formula	space group	theory	result
Ga3Al2As5	R3m	DFT-PBEsol	CBM effective mass 0.05 m0
TaW2	Fmmm, no. 69	DFT-PBEsol	atomic volume 16.2 Å^3/atom